tetragonal CuAgGa2Se4 (I-4) was studied in DFT (LDA), where its excess enthalpy over a mechanical mixture of I-42d CuGaSe2 and I-42d AgGaSe2 equals 7.476 meV atom⁻¹.